At the DFT-r2SCAN level, InSc$_3$B$_4$Sb$_2$ (P$\bar{3}$m1, no. 164) shows an atomic volume of 16.3 Å³ per atom.